DFT results

r2SCAN meta-GGA gives MgHg2SSe2 in Cmc21 (remark: without LO-TO splitting) a highest-frequency Γ mode without LO–TO splitting of 351 cm-1.